Simulation summary

We ran HSE06 on substitutional Cu on the Co site (CuCo) in Pd$_{5}$Co (No. 155) (1/4 substitution) and found that its density of states N(E) averaged over approximately E$_{F}$ ± 0.4 eV is 0.629 states/eV per atom, its spin polarisation in the vicinity of the Fermi level is -54.37 %, its total spin moment m$_{s}$ of the cell is 12.85 μB and its largest atomic spin magnetic moment is 2.632 μB.
When Zn$_{2}$Ni$_{3}$Ti (No. 164) is calculated with HSE06, the density of states N(E) averaged over approximately E$_{F}$ ± 0.4 eV is 0.506 states/eV per atom.
When Au$_{3}$AgSb (No. 15) is calculated with optB86b-vdW, the density of states N(E) averaged over approximately E$_{F}$ ± 0.4 eV is 0.336 states/eV per atom.
We ran r²SCAN on substitutional Mg on the Zn site (MgZn) (site 1 of 2) in Zn$_{3}$Sr (No. 59) (16.7% Mg-doped) and found that its density of states N(E) averaged over approximately E$_{F}$ ± 0.4 eV is 0.480 states/eV per atom.